{"formula": "Cu4O3", "sg": "I41/amd", "case": "-1.6% isotropic strain within the (110) plane", "xc": "r2SCAN meta-GGA", "net magnetization [μB per atom]": 0.28}